Formula & Symmetry & Method & Energy above hull [meV/atom] & Cohesive energy [eV/atom] & Density [g/cm³] \\
\hline
orthorhombic Li$_{2}$GeSiS$_{4}$ & Pmn2$_{1}$ & r²SCAN & 33 & 3.89 & 2.47 \\